With harmonic transition-state theory on optB88-vdW//rev-vdW-DF2, we obtain for the dissociation of adsorbed HCOOH into adsorbed COOH and H on PF3-precovered Ru(0001) (2.9 PF3 per nm²) (surface cell area 1.02 nm²) (remark: the same calculation in rev-vdW-DF2 missed its lab check on clean surfaces' barriers; any barrier to entering the layer is left out) a log10 of the probability of reaction per impinging gas molecule at 300 °C, provided the layer does not block it of 0.0.
Calculations on the dissociation of adsorbed HCOOH into adsorbed HCOO and H on CO-precovered Mo(321) (9.0 CO per nm²) (surface cell area 1.11 nm²) with harmonic transition-state theory on r2SCAN+rVV10//rev-vdW-DF2 (remark: the same calculation in rev-vdW-DF2 missed its lab check on clean surfaces' barriers; the layer has a lower arrangement that the search missed; the search may have missed a lower arrangement of the layer; any barrier to entering the layer is left out) yield a log10 of the probability of reaction per impinging gas molecule at 300 °C, provided the layer does not block it of 0.0.
Calculations on the reaction Ir(hfac)(CO)2* → Ir(CF3C(O)CC(CF3)O)(CO)2* + H* on Ir(111) precovered with 4.3 C2H5 per nm² (1.61 nm² cell, hfac: hexafluoroacetylacetonate) with harmonic transition-state theory on rev-vdW-DF2 (remark: this method missed its lab check on clean surfaces' barriers; the barrier may be too high, as the path starts above the reactants' lowest state; any barrier to entering the layer is left out; may be too fast, as any rise to the separated fragments isn't counted) yield a log10 of the probability of reaction per impinging gas molecule at 300 °C, provided the layer does not block it of -3.6.
Calculations on the reaction Si3H8* → SiH3SiH2* + SiH3* on Si-terminated tetragonal WSi2(112) precovered with 14.5 F per nm² (surface cell area 1.24 nm²) with harmonic transition-state theory on rev-vdW-DF2 (remark: this method missed its lab check on clean surfaces' barriers; the layer has a lower arrangement that the search missed; the surface itself rearranges; counts from the reactant's rearranged layer; may include a further rebuilding of the surface; a lower path may have been missed; only an estimate, as no saddle converged) yield a log10 of the probability of reaction per impinging gas molecule at 300 °C, provided the layer does not block it of -25.3.
With harmonic transition-state theory on r2SCAN+rVV10//rev-vdW-DF2, we obtain for the reaction Al(C2H5)3* → Al(C2H5)2* + C2H5* on the Al/Ir termination of IrAl(110) precovered by F at 9.8 per nm² (surface cell area 1.02 nm²) (remark: the same calculation in rev-vdW-DF2 missed its lab check on clean surfaces' barriers; the layer has a lower arrangement that the search missed; the saddle has no imaginary mode on a rigid slab; the surface itself rearranges; the search may have missed a lower arrangement of the layer; may include a further rebuilding of the surface; any barrier to entering the layer is left out; may be too fast, as any rise to the separated fragments isn't counted) a log10 of the probability of reaction per impinging gas molecule at 300 °C, provided the layer does not block it of 0.0.
Calculations on IrF6* scission to IrF5* + F* on Si-terminated IrSi (011) (axis convention b < a < c) precovered by 7.6 I nm⁻² (surface cell area 1.57 nm²) with harmonic transition-state theory on optB88-vdW//rev-vdW-DF2 (remark: the same calculation in rev-vdW-DF2 missed its lab check on clean surfaces' barriers; the layer rearranges into a higher form than its reference, and a lower one may exist; any barrier to entering the layer is left out; may be too fast, as any rise to the separated fragments isn't counted) yield a log10 of the probability of reaction per impinging gas molecule at 300 °C, provided the layer does not block it of 0.0.
Calculations on Ti(CH3)Cl3* → Ti(CH2)Cl3* + H* on Si-terminated C54-TiSi2(111) with 5.9 I/nm² preadsorbed (surface cell area 1.36 nm²) with harmonic transition-state theory on r2SCAN+rVV10//rev-vdW-DF2 (remark: the same calculation in rev-vdW-DF2 missed its lab check on clean surfaces' barriers; the layer has a lower arrangement that the search missed; the surface itself rearranges; may be too fast, as any rise to the separated fragments isn't counted) yield a log10 of the probability of reaction per impinging gas molecule at 300 °C, provided the layer does not block it of -16.8.
Calculations on the reaction Rh(C2H4)2(Cp)* → Rh(C2H4)2* + (Cp)* on Rh(111) precovered with 7.6 CO per nm² (surface cell area 1.57 nm²) with harmonic transition-state theory on RPBE//rev-vdW-DF2 (remark: any barrier to entering the layer is left out; DFT didn't follow the whole path; may be too fast, as any rise to the separated fragments isn't counted) yield a log10 of the probability of reaction per impinging gas molecule at 300 °C, provided the layer does not block it of -14.4.
With harmonic transition-state theory on rev-vdW-DF2, we obtain for the dissociation of adsorbed Si3H8 into adsorbed SiH3SiHSiH3 and adsorbed H on the Si-terminated (011) surface of MnP-type RhSi (b < a < c setting) precovered with 10.1 F per nm² (surface cell area 1.58 nm²) (remark: this method missed its lab check on clean surfaces' barriers; the layer has a lower arrangement that the search missed; the surface itself rearranges; counts from the reactant's rearranged layer; the top may be too high, as its layer is in a higher form than the reactant's; may include a further rebuilding of the surface; any barrier to entering the layer is left out; DFT didn't follow the whole path) a log10 of the probability of reaction per impinging gas molecule at 300 °C, provided the layer does not block it of 0.0.
Calculations on the reaction Ni(CH2CHCH2)(Cp)* → Ni(cyclo[CCHCHCHCH])(CH2CHCH2)* + H* on Ni/Si-terminated NiSi(111) precovered with 2.6 H per nm² (surface cell area 1.16 nm²) with harmonic transition-state theory on rev-vdW-DF2 (remark: this method missed its lab check on clean surfaces' barriers; the layer rearranges into a higher form than its reference, and a lower one may exist; any barrier to entering the layer is left out; may be too fast, as any rise to the separated fragments isn't counted) yield a log10 of the probability of reaction per impinging gas molecule at 300 °C, provided the layer does not block it of -1.5.
Calculations on the reaction Al(CH3)2(Cp)* → Al(CH3)(Cp)* + CH3* on Al-terminated NiAl(100) with harmonic transition-state theory on RPBE//rev-vdW-DF2 yield a common logarithm of the reaction probability per molecule striking the surface from the gas at 300 °C of -0.9.
With harmonic transition-state theory on RPBE//rev-vdW-DF2, we obtain for the reaction Ni(CH2CHCH2)(Cp)* → Ni(CH2CHCH)(Cp)* + H* on Ni-terminated δ-Ni2Si(100) (axes b < a < c) precovered with 2.9 N(CH3)2 per nm² (1.05 nm² cell) (remark: the surface itself rearranges; the layer rearranges into a higher form than its reference, and a lower one may exist; may be too fast, as any rise to the separated fragments isn't counted) a log10 of the probability of reaction per impinging gas molecule at 300 °C, provided the layer does not block it of -25.6.
With harmonic transition-state theory on optB88-vdW//rev-vdW-DF2, we obtain for SiH2I2* → SiH2I* + I* on F-precovered, Si-terminated tetragonal MoSi2(112) (14.5 F/nm²) (surface cell area 1.24 nm²) (remark: the same calculation in rev-vdW-DF2 missed its lab check on clean surfaces' barriers; the layer has a lower arrangement that the search missed; the surface itself rearranges; the layer rearranges into a higher form than its reference, and a lower one may exist; may include a further rebuilding of the surface; only an estimate, as no saddle converged) a log10 of the probability of reaction per impinging gas molecule at 300 °C, provided the layer does not block it of -40.5.
With harmonic transition-state theory on optB88-vdW//rev-vdW-DF2, we obtain for the reaction Al(CH3)2Cl* → Al(CH3)Cl* + CH3* on Al-terminated RuAl(100) precovered with 3.1 (Cp) per nm² (surface cell area 1.61 nm²) (remark: the same calculation in rev-vdW-DF2 missed its lab check on clean surfaces' barriers; the saddle has no imaginary mode on a rigid slab; any barrier to entering the layer is left out; may be too fast, as any rise to the separated fragments isn't counted) a log10 of the probability of reaction per impinging gas molecule at 300 °C, provided the layer does not block it of -7.7.
With harmonic transition-state theory on optB88-vdW//rev-vdW-DF2, we obtain for the reaction SiH2I2* → SiHI2* + H* on Si-terminated PtSi(011) (axes b < a < c) precovered with 10.1 F per nm² (1.58 nm² cell) (remark: the same calculation in rev-vdW-DF2 missed its lab check on clean surfaces' barriers; the layer has a lower arrangement that the search missed; the surface itself rearranges; counts from the reactant's rearranged layer; the top may be too high, as its layer is in a higher form than the reactant's; may include a further rebuilding of the surface; any barrier to entering the layer is left out) a log10 of the probability of reaction per impinging gas molecule at 300 °C, provided the layer does not block it of -3.3.
Calculations on the reaction Ti(N(CH3)2)2Cl2* → Ti(CH3NCH2)(N(CH3)2)Cl2* + H* on Al-terminated Al3Ti(110) precovered with 17.1 H per nm² (1.4 nm² cell) with harmonic transition-state theory on RPBE//rev-vdW-DF2 (remark: the barrier may be far too high, as the path may not begin at the reactant's lowest pose; the layer rearranges into a higher form than its reference, and a lower one may exist; the search may have missed a lower arrangement of the layer; the barrier may be too low, as DFT didn't follow the whole path; may be too fast, as any rise to the separated fragments isn't counted) yield a log10 of the probability of reaction per impinging gas molecule at 300 °C, provided the layer does not block it of -23.4.
Calculations on the decomposition of SiH2I2* to SiHI2* + H* over silicon-terminated NiSi2(111) with preadsorbed chlorine (8.7 atoms/nm²) (surface cell area 1.15 nm²) with harmonic transition-state theory on RPBE//rev-vdW-DF2 (remark: the surface itself rearranges; the layer rearranges into a higher form than its reference, and a lower one may exist) yield a log10 of the probability of reaction per impinging gas molecule at 300 °C, provided the layer does not block it of -34.3.
Calculations on the reaction TiCpCl3* → TiCl3* + (Cp)* on Al-terminated γ-TiAl(110) precovered with 7.3 Cl per nm² (surface cell area 1.37 nm²) with harmonic transition-state theory on RPBE//rev-vdW-DF2 (remark: the surface itself rearranges; the program warned about an electronic state; counts from the reactant's rearranged layer; the search may have missed a lower arrangement of the layer; may include a further rebuilding of the surface; the layer is metastable; a lower path may have been missed; only an estimate, as no saddle converged; may be too fast, as any rise to the separated fragments isn't counted) yield a log10 of the probability of reaction per impinging gas molecule at 300 °C, provided the layer does not block it of -31.7.